DFT results

crystal, symmetry, case, theory, result
HfNbN, P4/mmm, spin-orbit: if heavy, "Eliashberg theory (on r2SCAN's linear response, with PBEsol's spin-orbit correction)", "r2SCAN superconducting coherence length in the clean limit, including any spin-orbit correction 101 nm; relative width of the superconducting gap distribution on the Fermi surface in r2SCAN, with any spin-orbit coupling correction 59 %; r2SCAN λ⟨ω²⟩ with spin-orbit correction where applied 393 meV²"
LiAuIn, P6₃/mmc, spin-orbit: if heavy, "Eliashberg theory (on r2SCAN's linear response, with PBEsol's spin-orbit correction)", "r2SCAN superconducting coherence length in the clean limit, including any spin-orbit correction 2487 nm; r2SCAN λ⟨ω²⟩ with spin-orbit correction where applied 105 meV²"
LuSn₃, Cmcm, spin-orbit: if heavy, "Eliashberg theory (on r2SCAN's linear response, with PBEsol's spin-orbit correction)", "r2SCAN superconducting coherence length in the clean limit, including any spin-orbit correction 3775 nm; r2SCAN λ⟨ω²⟩ with spin-orbit correction where applied 63 meV²"
TaMoNiBe₃, R3m, spin-orbit: if heavy, "Eliashberg theory (on r2SCAN's linear response, with PBEsol's spin-orbit correction)", "r2SCAN superconducting coherence length in the clean limit, including any spin-orbit correction 2375 nm; r2SCAN λ⟨ω²⟩ with spin-orbit correction where applied 365 meV²"
V6IrSi, F4132, -, "Eliashberg theory (on r2SCAN's linear response, with PBEsol's spin-orbit correction)", "r2SCAN superconducting coherence length in the clean limit, including any spin-orbit correction 68 nm; r2SCAN λ⟨ω²⟩ with spin-orbit correction where applied 425 meV²; α²F-weighted log-average phonon energy from r2SCAN, including any correction for SOC 26.4 meV"
YHf₂N₃, I4/mmm, spin-orbit: if heavy, "Eliashberg theory (on r2SCAN's linear response, with PBEsol's spin-orbit correction)", "r2SCAN superconducting coherence length in the clean limit, including any spin-orbit correction 120 nm; relative width of the superconducting gap distribution on the Fermi surface in r2SCAN, with any spin-orbit coupling correction 32 %; r2SCAN λ⟨ω²⟩ with spin-orbit correction where applied 942 meV²"
V₁₁ReSi₄, I-42m, spin-orbit: if heavy, "Eliashberg theory (on r2SCAN's linear response, with PBEsol's spin-orbit correction)", "r2SCAN superconducting coherence length in the clean limit, including any spin-orbit correction 5 nm; relative width of the superconducting gap distribution on the Fermi surface in r2SCAN, with any spin-orbit coupling correction 28 %; r2SCAN λ⟨ω²⟩ with spin-orbit correction where applied 858 meV²"
HfZrCN, R3m, spin-orbit: if heavy, "Eliashberg theory (on r2SCAN's linear response, with PBEsol's spin-orbit correction)", "r2SCAN superconducting coherence length in the clean limit, including any spin-orbit correction 453 nm; relative width of the superconducting gap distribution on the Fermi surface in r2SCAN, with any spin-orbit coupling correction 31 %; r2SCAN λ⟨ω²⟩ with spin-orbit correction where applied 1045 meV²"